Within r²SCANh, a neutral Sc-site vacancy (site 3 of 3) in Sc₂AlN₃ (P-3m1) (48-site supercell) (remark: doubtful: the moment doesn't fit the electron count, so bands are partly filled on this k-mesh) is found to have a calculated widest gap near the Fermi level of 1.411 eV, a calculated gap between filled and empty levels of 0.000 eV, a net spin moment of the cell of 1.5 μB and a largest spin moment on one atom of 0.191 μB.